First-principles data

La4Ni2Zn2BC (I4/mmm)
functional: SCAN+rVV10
remark: doubtful: the cell and its end members may not have kept one structure
mixing enthalpy with respect to P4/mmm La2NiZnC and P4/mmm La2NiZnB: -11.16 meV per atom